compound, space group, theory, remark, ΔE_mix vs. Amm2 HfZr5GaSb2 and Amm2 HfZr5AlSb2 [meV/atom]
Hf2Zr10AlGaSb4, "Imm2, #44", HSE12, doubtful: it includes the strain energy of another functional's geometry, 0.197